Calculated properties

Calculations on Sr2Li3AgAl2Se8 in P2 with DFT-PBEsol yield a mixing enthalpy with respect to I222 SrAg2AlSe4 and I222 SrLi2AlSe4 of -30.04 meV per atom.

Calculations on Sr2LiAg3Al2Se8 in P2 with DFT-r2SCAN (remark: doubtful: it includes the strain energy of another functional's geometry) yield a mixing enthalpy with respect to I222 SrAg2AlSe4 and I222 SrLi2AlSe4 of -12.38 meV per atom.